Simulation summary

Ni7In2GaN2 (nickel indium gallium nitride) (Amm2), (115) slab, spin-restricted by r²SCAN → γ_surf 1.31 J/m²
Mg2AsCl(110) surface (I-42d) by r²SCAN+rVV10 → γ_surf 0.59 J/m²
Ir4CuB3 (iridium copper boride) (I4/mcm), (101) slab by GGA-PBEsol → γ_surf 1.45 J/m²
HfZr2Ni2 intermetallic (P4/mbm), (001) slab, spin-restricted by r²SCAN → γ_surf 1.93 J/m²
HfCuAu (P4/nmm), (001) surface by r²SCAN → γ_surf 1.61 J/m²
Cd3Na14Sb4O20(2-11) surface (P1) by r²SCAN → γ_surf 0.79 J/m²
MgCd2BeS4 (Pc), (110) surface by r²SCAN → γ_surf 0.47 J/m²
Ti2Co2SnTe (titanium cobalt tin telluride) (I-42d), (100) slab, spin-restricted by r²SCAN (remark: may be polar) → γ_surf 2.05 J/m²